We ran rev-vdW-DF2 on SiH3N(CH3)2 adsorbed on Si-terminated C54-TiSi2(111) precovered with 3.9 (Cp) per nm² (in-plane cell area 1.82 nm²) (remark: it may split as it lands; the layer has a lower arrangement that the search missed) and found that its d_C–N of the adsorbed species is 1.46 Å, its d_N–Si of the adsorbed species is 1.73 Å and its longest Si-H bond length in the adsorbate is 1.50 Å.
We ran rev-vdW-DF2 on Ni(dmap) adsorbed on Al-terminated NiAl(100) (dmap: 1-dimethylamino-2-propoxide) and found that its d_C–N of the adsorbed species is 1.49 Å.
We ran rev-vdW-DF2 on adsorbed SiH3N(CH3)2 on the Si-terminated CoSi2(111) slab with a preadsorbed acac coverage of 3.4 nm⁻² (1.49 nm² cell, acac: acetylacetonate) (remark: the surface itself rearranges; the layer rearranges into a lower form than its reference; an adsorbed state may be short-lived; it may split as it lands; the layer has a lower arrangement that the search missed) and found that its d_C–N of the adsorbed species is 1.46 Å, its d_N–Si of the adsorbed species is 1.73 Å and its longest Si-H bond length in the adsorbate is 1.50 Å.